Computed values

HgSnSTe (space group Amm2); rev-vdW-DF2; volumetric mass density: 7.485 g/cm3; average nearest-neighbor distance: 2.813 Å; lattice constant a: 4.176 Å; lattice parameter b: 4.043 Å; lattice constant c: 12.59 Å; d_avg (Hg site to first-shell neighbours): 2.700 Å
cubic Ta6PtAl (space group Pm-3); PBE; volumetric mass density: 15.48 g/cm3; average nearest-neighbor distance: 2.669 Å; lattice constant a: 5.196 Å; avg. NN distance at the Ta site (14 neighbors): 3.019 Å
Y3TiO6 (space group Cm); PBE; volumetric mass density: 4.852 g/cm3; average nearest-neighbor distance: 2.104 Å; lattice constant a: 12.80 Å; lattice parameter b: 3.601 Å; lattice constant c: 6.200 Å; β (conventional cell): 100.6 degrees
orthorhombic CdZn3O4 (space group Amm2); PBE; volumetric mass density: 5.734 g/cm3; average nearest-neighbor distance: 2.026 Å; lattice constant a: 3.346 Å; lattice parameter b: 6.748 Å; lattice constant c: 9.555 Å; avg. NN distance at the Cd site (4 neighbors): 2.185 Å
ZnTiNiO4 (space group Imma); PBE; volumetric mass density: 5.169 g/cm3; average nearest-neighbor distance: 1.985 Å; lattice constant a: 5.962 Å; lattice parameter b: 6.009 Å; lattice constant c: 8.463 Å; avg. NN distance at the Ti site (6 neighbors): 1.988 Å
hexagonal YH3O3 (space group P63/m); PBE; volumetric mass density: 3.753 g/cm3; average nearest-neighbor distance: 1.180 Å; lattice constant a: 6.356 Å; lattice constant c: 3.539 Å; avg. NN distance at the Y site (15 neighbors): 2.572 Å [experiment: density = 3.81 g/cm³ (hexagonal), a = 6.24, c = 3.53 Å (Y(OH)3 type)]
Hg4BeSeTe4 (space group R3m); PBEsol; volumetric mass density: 7.503 g/cm3; average nearest-neighbor distance: 2.653 Å; lattice constant a: 4.431 Å; lattice constant c: 54.71 Å; avg. NN distance at the Be site (4 neighbors): 2.578 Å
LuYTa2O8 (space group C2); PBE; volumetric mass density: 8.440 g/cm3; average nearest-neighbor distance: 1.969 Å; lattice constant a: 7.005 Å; lattice parameter b: 11.02 Å; lattice constant c: 5.079 Å; β (conventional cell): 130.8 degrees
Mo7Ru (space group Im-3m); PBEsol; volumetric mass density: 10.62 g/cm3; average nearest-neighbor distance: 2.697 Å; lattice constant a: 6.228 Å; avg. NN distance at the Mo site (8 neighbors): 2.697 Å
rhombohedral PbZn2I6 (space group R3m); PBE+D3(BJ); volumetric mass density: 5.915 g/cm3; average nearest-neighbor distance: 2.981 Å; lattice constant a: 4.148 Å; lattice constant c: 62.14 Å; avg. NN distance at the Zn site (6 neighbors): 2.875 Å
perovskite YGaO3 (space group Pnma); r2SCAN; volumetric mass density: 6.224 g/cm3; average nearest-neighbor distance: 2.035 Å; lattice constant a: 5.544 Å; lattice parameter b: 7.558 Å; lattice constant c: 5.263 Å; avg. NN distance at the Y site (6 neighbors): 2.343 Å
AgCu3Co2Sn2 (space group R3m); PBEsol; volumetric mass density: 9.676 g/cm3; average nearest-neighbor distance: 2.555 Å; lattice constant a: 4.243 Å; lattice constant c: 21.59 Å; avg. NN distance at the Co site (14 neighbors): 2.825 Å